Computed values

Within HSEsol, In2SnAu (Pm) (on the lattice of AuAgIn2) is found to have a calculated band gap of 0.00 eV.

Within rMS-RPBEl, InGa3P2Sb2 (P3m1) is found to have a density of states within about 0.2 eV of the Fermi level of 0.035 states/eV per atom.

Within SCAN, Mo7Ta (P4/mmm) is found to have a calculated band gap of 0.00 eV.

Within DFT-HSE06, Zn2CdMg3Se6 (P3m1) is found to have a calculated band gap of 2.23 eV.